Calculated properties

K2Se5 (space group C2/m) by r2SCAN+rVV10 → electron effective mass along a direction 17° from [101] 0.19 m0, electron effective mass along [010] 1.2 m0, effective mass of electrons at an angle of 20° to the crystallographic c axis 1.7 m0